DFT results

r2SCAN with HSE06 band edges predicts that RhSi on ZnO(10-10) (remark: this method failed its lab check) has an n-type Schottky barrier of -0.11 eV and a p-type Schottky barrier of 2.61 eV.
r2SCAN meta-GGA gives crystalline Ta3WC4 on amorphous HfSiO4 (remark: a learned potential made the glass) a metal work function after separation from the dielectric of 3.733 eV and an unrelaxed interfacial separation energy per unit area of 1.283 J m⁻².
r2SCAN+rVV10 predicts that a ferroelectric orthorhombic HfO2 (210)/hexagonal WN (0001) stack (remark: this method missed its lab check) has a static ε_zz of the film (z along the normal) of 19.3.
r2SCAN+rVV10 gives a cubic AlAs (110)/tetragonal InGaP2 (100) [zincblende (110)] stack, coincidence cell 3 a work of separation (WoS) of 1.10 J m⁻², a closest atomic contact across the interface of 2.34 angstrom and an interfacial dipole of -0.24 eV.
r2SCAN+rVV10 predicts that a bcc Ra (110)/eulytite-type Bi4Ge3O12 (110) stack (remark: this method failed a lab check: work of separation) has a work of interfacial separation of 2.54 J m⁻².
r2SCAN+rVV10 gives Al2O3 (01−12) (corundum type) with a V (110) overlayer (remark: this method failed a lab check: a work of adhesion's change between two substrates) a work of separation (WoS) of 2.24 J m⁻², a work of adhesion W_ad (at most 2γ_metal) of 2.24 J m⁻² and a contact angle of 104 deg.
HSE06+SOC gives the interface of ZnS with Mg0.75Zn0.25S on Zn0.6875Mg0.3125S(001) a band offset CBM(second layer) − CBM(first layer) of 0.153 eV, a band offset VBM(first layer) − VBM(second layer) of 0.732 eV, a computed E_g(first layer) of 3.257 eV and a computed E_g(second layer) of 4.143 eV.
r2SCAN+rVV10 with HSE06 band edges predicts that the tetragonal Ba2ZrO4 (001)/tetragonal AlInP2 (100) [zincblende (110)] heterojunction has a band offset VBM(film) − VBM(substrate) of -1.29 eV and a band offset CBM(film) − CBM(substrate) of 1.13 eV.
r2SCAN+rVV10 gives Im-3m V(110) on I-42d CuPN2(110) (remark: this method failed a lab check: work of separation) a work of interfacial separation of 4.21 J m⁻².
r2SCAN+rVV10 predicts that a cubic BaF2 (111)/cubic TaC (100) stack (remark: an idealized interface; this method failed its lab check) has a high-frequency (clamped-ion) inverse interface capacitance of 0.5 m²/F and an added EOT (electronic response only) of 0.2 angstrom.
r2SCAN+rVV10 with HSE06 band edges predicts that a film of monoclinic Pd7Se2 (001) on α-Mg3Sb2 (0001) (remark: this method failed a lab check: a barrier's change between two metals on one substrate) has an n-type Schottky barrier of 0.45 eV and a p-type Schottky barrier of 0.07 eV.
r2SCAN+rVV10 predicts that an orthorhombic antiperovskite Sr3SiO (100)/cubic ZrO2 (110) stack has a work of interfacial separation of 1.11 J m⁻², a minimum distance across the interface d_min of 2.38 angstrom and an interfacial dipole of -0.44 eV.
r2SCAN+rVV10 gives a fcc Ag (111)/rhombohedral IrF3 (0001) stack (remark: this method failed a lab check: work of separation) a work of interfacial separation of 1.56 J m⁻².
r2SCAN+rVV10 with HSE06 band edges predicts that the monoclinic Nb2O5 (100)/trigonal GeO2 (10-10) heterojunction has a band offset VBM(film) − VBM(substrate) of 1.25 eV and a band offset CBM(film) − CBM(substrate) of -0.08 eV.
r2SCAN+rVV10 with HSE06 band edges gives P63/mmc MoTe2(0001) on P21 Te2O5(100) a band offset VBM(film) − VBM(substrate) of 1.82 eV and a band offset CBM(film) − CBM(substrate) of -0.31 eV.
r2SCAN+rVV10 with HSE06 band edges predicts that P213 CoSi(100) on P41212 SiO2(001) (remark: this method failed a lab check: a barrier's change between two metals on one substrate) has an n-type Schottky barrier of 3.64 eV and a p-type Schottky barrier of 3.91 eV.
r2SCAN meta-GGA predicts that a-ZrO2 covered by La3Si (remark: a learned potential made the glass; this method failed a lab check: effective work function on HfO₂) has a gate electrode EWF of 3.556 eV.
r2SCAN+rVV10 predicts that two-layer ThLaTe6 has an interfacial normal stiffness of 49.4 GPa/nm, an interlayer shear force constant per unit area of 14.3 GPa/nm and a vertical gap between the layers' outermost atomic centres of 3.667 angstrom.
r2SCAN meta-GGA predicts that Au on top of α-Ga2O3 (0001) has a γ_int of 1.55 J m⁻².
r2SCAN+rVV10 gives Ti-terminated aluminium diboride-type TiB2 (0001) with a Mo (110) overlayer a work of separation (WoS) of 5.71 J m⁻², a work of adhesion W_ad (at most 2γ_metal) of 5.71 J m⁻², a contact angle of 46 deg and an equilibrium interface separation d_eq of 2.32 angstrom.
r2SCAN+rVV10 gives lithium niobate-type LiTaO3 (10−10) with a CuPd (110) overlayer (remark: this method failed a lab check: a work of adhesion's change between two substrates) a work of separation (WoS) of 1.17 J m⁻², a work of adhesion W_ad (at most 2γ_metal) of 1.17 J m⁻² and a contact angle of 114 deg.
r2SCAN+rVV10 predicts that delafossite-type PtCoO2 (11−20) with an In (101) overlayer (remark: this method failed its lab check) has a work of separation (WoS) of 2.07 J m⁻², a work of adhesion W_ad (at most 2γ_metal) of 1.03 J m⁻² and a contact angle of 0 deg.
r2SCAN with HSE06 band edges gives a-HfSiO4 covered by Hf3Al (remark: a learned potential made the glass; doubtful) a p-type Schottky barrier of 4.84 eV.
r2SCAN+rVV10 predicts that a tetragonal AgAlSe2 (101)/cubic CrN (100) stack has a work of interfacial separation of 1.16 J m⁻², a minimum distance across the interface d_min of 1.90 angstrom and an interfacial dipole of 1.29 eV.
r2SCAN meta-GGA predicts that Ga replacing Ge or Si at the interface between Ge and the Si(001) substrate (1.69×10¹⁴/cm²) has a relative energy when substituting for Si in the bulk-like region of Si (main interface site = 0) of 0.53 eV, an energy at the substitutional site in the sixth Si atomic layer relative to the main interface site of 0.50 eV, a solute energy relative to the main interface site (Si site, third atomic layer on the Si side) of 0.39 eV, a site energy when replacing a host atom in the second silicon atomic layer, with the main interface site taken as zero of 0.34 eV, an energy on the substitutional site in the first atomic layer of Si relative to the main interface site of 0.18 eV and an energy on the substitutional site in the first atomic layer of Ge relative to the main interface site of 0.13 eV.
r2SCAN meta-GGA predicts that Pt(110)/β-Ga2O3(100) contact with an interfacial H interstitial (0.94×10¹⁴/cm²) (remark: the contact is strongly strained; an idealized interface; this method failed its lab check on Si and Ge) has a segregation energy E_seg from the β-Ga2O3 bulk to the interface of -1.10 eV and a dopant segregation energy (interface minus Pt bulk) of -0.96 eV.
r2SCAN with HSE06 band edges gives CoSi2 on top of β-Ga2O3 (001) (remark: this method failed its lab check) an n-type Schottky barrier of 0.29 eV and a p-type Schottky barrier of 3.90 eV.
r2SCAN meta-GGA predicts that a-ZrO2 covered by Cd3Ta (remark: a learned potential made the glass; this method failed a lab check: effective work function on HfO₂) has a gate electrode EWF of 3.868 eV.
r2SCAN+rVV10 with HSE06 band edges gives the rhombohedral CuRhO2 (10-14)/tetragonal BaS3 (100) heterojunction a band offset VBM(film) − VBM(substrate) of 0.82 eV and a band offset CBM(film) − CBM(substrate) of 0.66 eV.
HSE06+SOC predicts that ZnS0.625Te0.375/In0.0625Al0.125Ga0.8125As on Ge(110) (remark: this method failed a lab check: barrier for electrons) has a band offset CBM(second layer) − CBM(first layer) of -0.066 eV.
r2SCAN meta-GGA gives a-ZrO2 covered by crystalline Nb3HfC4, with 7 O/nm² at the interface (remark: a learned potential made the glass; this method failed its lab check) a gate electrode EWF of 3.806 eV.
r2SCAN+rVV10 predicts that an orthorhombic V3B4 (001)/TiO2 (100) [P42/mnm] stack has a minimum distance across the interface d_min of 1.85 angstrom and an interfacial dipole of -1.43 eV.